{"formula": "FrK4F5", "sg": "C2/m", "xc": "r2SCAN", "rms displacement of F along the a axis at 298 K [angstrom]": 0.144, "root mean square displacement (RMSD) of F along the crystallographic b axis at 298 K [angstrom]": 0.141, "rms vibrational amplitude of fluorine in the c direction at 298 K [angstrom]": 0.147}
{"formula": "Ba₃P₂S₈", "sg": "P3̄m1, no. 164", "case": "free carriers (electrons)", "xc": "r2SCAN + SOC", "Seebeck coefficient S at T = 900 K and doping concentration 1e+18 cm⁻³ [μV/K]": -576, "Seebeck coefficient S at T = 900 K and doping concentration 1e+19 cm⁻³ [μV/K]": -379, "Seebeck coefficient S at T = 900 K and doping concentration 1e+20 cm⁻³ [μV/K]": -194, "Seebeck coefficient S at T = 900 K and doping concentration 1e+21 cm⁻³ [μV/K]": -64}
{"formula": "brownmillerite Sr₂In₂O₅", "xc": "r2SCAN", "square root of the per-axis mean-square displacement (MSD) of Sr at 0 K [angstrom]": 0.041, "square root of the per-axis mean-square displacement (MSD) of In at 0 K [angstrom]": 0.034, "square root of the per-axis mean-square displacement (MSD) of O at 0 K [angstrom]": 0.062}
{"formula": "C12H14CuN4O5", "sg": "C2", "xc": "r2SCAN+rVV10 and HSE06", "remark": "signs depend on the cell's orientation", "piezoelectric modulus e14 [C/m2]": 0.05, "piezoelectric modulus e16 [C/m2]": 0.05, "piezoelectric modulus e21 [C/m2]": 0.03, "piezoelectric modulus e22 [C/m2]": -0.13, "piezoelectric modulus e23 [C/m2]": -0.03, "piezoelectric modulus e25 [C/m2]": 0.04}